First-principles data

At the optB88-vdW//rev-vdW-DF2 level, Rh(MeCp)(chd) adsorbed on Rh(111) precovered with 7.6 O per nm² (1.57 nm² cell, chd: 1,3-cyclohexadiene) (remark: the same calculation in rev-vdW-DF2 missed its lab check on clean surfaces; includes a transfer of charge that depends on the cell, and is probably overstated; the layer has a lower arrangement that the search missed; the search may have missed a lower arrangement of the layer; it binds differently on the clean surface) shows a change in adsorbate binding energy from the clean surface (positive = weakened, negative = strengthened) of -0.06 eV.
According to DD-PBE0 on HSE06 geometries, a Ni-for-Zn substitution in wurtzite ZnO (P63mc, hexagonal) (charge 0, spin 1, about Cs symmetry, nucleus: Ni with 4 O at 1.96 to 1.99 Å, part of the defect and with the most spin) (remark: transition-metal guests' couplings missed their lab check; much of the isotropic part may be the PAW potential's error; the orbital term is left out, and may be large) has an A_iso(⁶¹Ni) of 59.2 MHz.
At the r²SCAN+rVV10 level, a single In adatom at a B step (with a triangular microfacet) of Al(111) shows a dNN(Al) at the step foot of 2.94 Å and an unsigned Hirshfeld atomic spin moment at the foot of the step of 0.00 μB.
At the G0W0@ωB97X-D3(BJ)//ωB97X-D3(BJ) level, gaseous Co(OMe) (name: methoxocobalt) (remark: not checked against measurements; a ground state's spin is unsure; spin-contaminated) shows a binding energy of the occupied level numbered 7 from the HOMO, degenerate sets counted once of 10.4 eV, a binding energy of the occupied level numbered 8 from the HOMO, degenerate sets counted once of 10.9 eV, a binding energy of the occupied level numbered 9 from the HOMO, degenerate sets counted once of 11.2 eV, a binding energy of the occupied level numbered 10 from the HOMO, degenerate sets counted once of 11.9 eV, a binding energy of the occupied level numbered 11 from the HOMO, degenerate sets counted once of 14.1 eV and a binding energy of the occupied level numbered 12 from the HOMO, degenerate sets counted once of 14.3 eV.
According to HSE06 hybrid DFT, Au on Si's site next to interstitial Li in diamond cubic Si (Fd-3m) (net spin 3 μB at charge +1 and 2 μB at charge 0) (remark: the spin is unsure) has a generalized coordinate change ΔQ, charge states +1/0 of 1.15 amu^½ Å and a ΔR_max between charge states +1 and 0 of 0.06 Å.
According to harmonic transition-state theory on optB88-vdW//rev-vdW-DF2, the reaction Al(hfac)(CH3)* → Al(CH3)* + hfac* on Al/Cu-terminated θ-CuAl2(101) (hfac: hexafluoroacetylacetonate) (remark: the same calculation in rev-vdW-DF2 missed its lab check on barriers; the saddle has no imaginary mode on a rigid slab) has a 200 °C forward rate constant, log10(k/s⁻¹) of -1.1, a 300 °C forward rate constant, log10(k/s⁻¹) of 1.5 and a 400 °C forward rate constant, log10(k/s⁻¹) of 3.3.
At the HSE06+D3(BJ) level, an O vacancy with 2 N in place of 2 O beside it near the interface of amorphous HfO2 on monolayer MoS2 (1.1 Å into the a-HfO2 from interface 1) (remark: one site in one model) shows a net spin magnetic moment in charge state +1 of 1 μB and a largest atomic Hirshfeld spin population, on N, charge state +1 of 0.72 μB.
At the TASK on r²SCAN geometries level, InAlP2 (P-4m2) with Be on 6.25% of the In sites (6.8×10²⁰ cm⁻³) (ordered alloy, periodic array of neutral dopants, at the undoped r2SCAN lattice, no spin-orbit coupling) (remark: not checked against measurements) shows a dopant scattering strength for holes 0.19 eV from the band edge at scattering vector 0.55 Å⁻¹, as rms matrix element times cell volume of 23 eV Å³.
At the r2SCAN meta-GGA level, Si on Al's site next to Zr on Al's site in α-Al2O3 (R-3c) (charge 0, C3 symmetry) shows a mean Si–O distance (defect Si to 3 O neighbours) of 1.717 Å and a total spin magnetic moment of 0 μB.
At the r2SCAN meta-GGA level, NbC (Fm-3m) (in shear on (110) along [1-10], other stresses relaxed) shows a true shear stress at a shear strain of 1.4% of 3.83 GPa, a true shear stress at a shear strain of 3.5% of 9.42 GPa and a true shear stress at a shear strain of 7% of 18.0 GPa.
According to r²SCAN-D4//ωB97X-D3(BJ), the gas-phase protolysis Ti(CH3)Cl3 + CH3OH → Ti(CH3O)(CH3)Cl2 + HCl (remark: the same calculation in ωB97M-V missed its lab check on transition metals' reaction enthalpies) has a ΔH_rxn at 298 K of -8.1 kJ/mol.
At the r²SCAN with HSE06 band edges level, a Pt-for-La substitution in bixbyite La2O3 (Wyckoff position 24d, 6-fold coordinated by O, mean distance 2.45 Å, chemical potentials at the lowest formation energy: Δμ(Pt) = -0.49 eV, Δμ(La) = -7.53 eV (referenced to the elements)) (remark: not checked against measurements) shows a formation energy in the +4 charge state with the Fermi level at the valence band maximum of -1.89 eV, a formation energy in the +3 charge state with the Fermi level at the valence band maximum of -1.64 eV, a formation energy in the +2 charge state with the Fermi level at the valence band maximum of -0.82 eV, a formation energy in the +1 charge state with the Fermi level at the valence band maximum of 0.62 eV, a formation energy in the 0 charge state with the Fermi level at the valence band maximum of 2.47 eV and a formation energy in the -1 charge state with the Fermi level at the valence band maximum of 4.55 eV.
At the DD-PBE0 level, an interstitial O2 in amorphous InGaZnO_x (In:Ga:Zn = 1:4:1) (next to a void, where at charge 0 it settles as molecular O2 in the triplet state, one O lacking metal bonds and the other forming a 2.50 Å bond to In) (remark: a learned potential made the glass; not checked against measurements, and a related check on crystals missed; one site in one model) shows a (0/-2) CTL below the CBM of 1.41 eV, a (0/-1) CTL below the CBM of 1.49 eV and a (-1/-2) CTL below the CBM of 1.32 eV.
According to PBEsol on HSE06 geometries, Mg on In's site next to Zr on In's site in bixbyite In2O3 (Ia-3) (charge +1, spin 1/2, on the In site with 6 O at a mean 2.18 Å and the In site with 6 O at a mean 2.19 Å, about C1 symmetry, nucleus: Zr with 6 O at 2.05 to 2.20 Å, part of the defect, 4.98 Å from the atom with the most spin) has a quadrupolar coupling constant of ⁹¹Zr of 33.2 MHz and a local spin population from Voronoi analysis of 0.000 electrons.
According to LAK on r²SCAN geometries, an O atom (bonded to 2 In and 2 Zn; 3.84 Å from the defect) at an O vacancy (charge 0; the missing O was bonded to 3 In and 1 Zn; nearest metals In at 1.8 Å, In at 2.0 Å, Zn at 2.5 Å, In at 2.7 Å and In at 3.5 Å) in amorphous In-Zn oxide (In:Zn = 1:3) (remark: such values missed their lab check; a learned potential made the glass; it may ionize in a larger cell) has a ¹⁷O QCC (C_Q) of 1.61 MHz.
According to r2SCAN meta-GGA, a complex of the Si vacancy and H at an interstitial site in α-quartz SiO2 (lowest-energy structure taken separately for each charge) (remark: the supercell may bias an open shell's anisotropy; depends on the cell's size; not checked against measurements) has a strain derivative of the defect formation energy, dE_f/dε, for biaxial tension in the (001) plane, q = +1, EF at the VBM of -98 meV/%, a strain derivative of the defect formation energy for uniaxial stress along [100] (tensile strain positive), charge state +1, EF at the VBM, minimum over defect orientations of -121 meV/% and a maximum strain derivative of the defect formation energy over orientations, uniaxial tension along [100], charge state +1, Fermi level at the VBM of 3 meV/%.